First-principles data

Calculations on a cadmium-for-aluminum substitution in tetragonal Cu9GaAl2 (P4/mmm) (1 in 8) with r²SCAN+SOC (remark: doubtful: it includes the strain energy of another functional's geometry) yield an energy of substitution of 1.07 eV.

With PET-OMat-S (machine-learned potential), we obtain for a calcium-for-yttrium substitution in tetragonal YGaAl6N8 (P-42m) (1 in 4) an energy of substitution of 2.21 eV.

Calculations on Mg substituting for Ta in TaTe4 (C2/c) (1 in 6) with DFT-PBEsol (remark: doubtful) yield an energy of substitution of 0.52 eV.

Calculations on an arsenic-for-nitrogen substitution (next to 2 Si and 2 Sn) in rhombohedral Sn3GeSi2N8 (R3m) (1 in 16) with DFT-r2SCAN yield an energy of substitution of 3.18 eV.

Calculations on Mn substituting for Mg in post-perovskite MgGeO3 (Cmcm) (1 in 6) with DFT-HSE06 (remark: doubtful: it includes the strain energy of another functional's geometry) yield an energy of substitution of 1.82 eV.

Calculations on Sb substituting for Ge (site 2 of 9) in Ge9Si5 (Cm) (1 in 27) with DFT (LDA) (remark: doubtful: it includes the strain energy of another functional's geometry) yield an energy of substitution of 1.02 eV.

With DFT-r2SCAN, we obtain for a silicon-for-carbon substitution (next to 3 Ti and 3 Zr) in rhombohedral Zr2Ti2VC5 (R-3m) (1 in 20) an energy of substitution of 3.24 eV.

Calculations on a tellurium-for-selenium substitution (site 1 of 2) in rhombohedral Pd3AgSe6 (R3) (1 in 24) with DFT-PBEsol yield an energy of substitution of 0.04 eV.

Calculations on an aluminum-for-iron substitution in rhombohedral ferric oxide (Fe2O3) (R-3c) (1 in 16) with DFT-PBEsol (remark: doubtful: the cells may be in different spin or electronic states, so their differences needn't come from the stated change) yield an energy of substitution of -4.06 eV.

With r²SCAN+D3(BJ)-ATM, we obtain for a gold-for-indium substitution (site 1 of 2) in bixbyite indium oxide (Ia-3) (1 in 16) an energy of substitution of 5.66 eV.

With r²SCAN+D3(BJ)-ATM, we obtain for an arsenic-for-tellurium substitution (site 1 of 5) in monoclinic Mg2Cd2ZnTe5 (Cm) (1 in 15) an energy of substitution of 1.93 eV.

With PET-OMat-S (machine-learned potential), we obtain for a sulfur-for-carbon substitution (site 2 of 2) in monoclinic Hf8C3N2 (C2/m) (1 in 6) an energy of substitution of 0.45 eV.

Calculations on an indium-for-strontium substitution (6-fold site) in tetragonal tristrontium silicate (Sr3SiO5) (P4/ncc) (1 in 12) with SevenNet-0 (machine-learned potential) yield an energy of substitution of 3.87 eV.

With DFT-r2SCAN, we obtain for a phosphorus-for-carbon substitution (next to 2 Ta and 4 Ti) in orthorhombic Ti2TaNbC4 (Pmmm) (1 in 16) an energy of substitution of 1.36 eV.

With mBEEF, we obtain for a chromium-for-germanium substitution in ilmenite-type zinc metagermanate (R-3) (1 in 8) (remark: doubtful: it includes the strain energy of another functional's geometry) an energy of substitution of -0.14 eV.

With DFT-r2SCAN, we obtain for Si substituting for Ga (12-fold site) in ScPt2Ga7 (Fmmm) (1 in 21) an energy of substitution of 0.65 eV.

Calculations on a silicon-for-aluminum substitution in monoclinic CaAu8Al4 (C2/m) (1 in 8) with DFT-HSE06 yield an energy of substitution of 1.23 eV.

With DFT-HSE06, we obtain for a gallium-for-gold substitution (12-fold site) in tetragonal CaAu6Ge2 (P4/mmm) (1 in 24) an energy of substitution of -0.34 eV.

Calculations on N substituting for O (2-fold site) in BaO8Cl2 (Fddd) (1 in 32) with DFT-HSE06 yield an energy of substitution of 4.71 eV.

With DFT-r2SCAN, we obtain for a phosphorus-for-arsenic substitution in rhombohedral ordered LaAs0.5Sb0.5 (R-3m) (1 in 7) an energy of substitution of 0.13 eV.

With SevenNet-0 (machine-learned potential), we obtain for Co substituting for Ru in CaRu2Ga3 (Cmcm) (1 in 8) an energy of substitution of 0.26 eV.

Calculations on a silver-for-copper substitution in tetragonal Ca2LaCu (P4mm) (1 in 8) with DFT-PBEsol yield an energy of substitution of -0.36 eV.

Calculations on a germanium-for-carbon substitution (next to 4 Si) in orthorhombic TiSi4C5 (Imm2) (1 in 25) with MS0 (remark: doubtful: it includes the strain energy of another functional's geometry) yield an energy of substitution of 3.13 eV.

Calculations on a lithium-for-palladium substitution in tetragonal Y2RhPd (P4/mmm) (1 in 8) with DFT-r2SCAN yield an energy of substitution of 1.77 eV.

With PET-OMat-S (machine-learned potential), we obtain for a selenium-for-antimony substitution in tetragonal In6P2As3Sb (P-4m2) (1 in 4) an energy of substitution of -0.91 eV.

Calculations on a tellurium-for-indium substitution in wolframite-type indium vanadate (1 in 4) with r²SCAN+rVV10 yield an energy of substitution of 2.68 eV.

With DFT (LDA), we obtain for a nitrogen-for-carbon substitution (4-fold site) in orthorhombic GeSi3C3Sn (Amm2) (1 in 12) (remark: doubtful: it includes the strain energy of another functional's geometry) an energy of substitution of -2.05 eV.

With PET-MAD-S 1.6+D3(BJ) (machine-learned potential), we obtain for an aluminum-for-mercury substitution (site 2 of 2) in tetragonal ordered Cd0.25Hg0.75Te (P-4m2) (1 in 12) an energy of substitution of -0.88 eV.

Calculations on an antimony-for-mercury substitution in orthorhombic Mg2HgS3 (Fdd2) (1 in 4) with DFT-PBEsol yield an energy of substitution of 1.58 eV.

With DFT-HSE06, we obtain for Al substituting for Ga in Mo2Ga2C (P63/mmc) (1 in 16) an energy of substitution of -0.01 eV.

Calculations on an aluminum-for-arsenic substitution in orthorhombic Zr3CAs (Cmcm) (1 in 6) with DFT-HSE06 yield an energy of substitution of 2.56 eV.

Calculations on Fe substituting for Ta in A15 Ta3Au (Pm-3n) (1 in 24) with DFT-HSE06 (remark: doubtful) yield an energy of substitution of 0.33 eV.